Calculated properties

The (10-1) surface of Pt4B3 (platinum boride) (C2/c) was studied in the study of adsorption in HSE06 (starting from r2SCAN's structures), where its H adsorption energy (HSE06) equals -0.97 eV.
The (001) surface of TlIn2F7 (thallium indium fluoride) (C2/m) was studied in r2SCAN+rVV10, where its surface energy per unit area equals 0.46 J/m^2.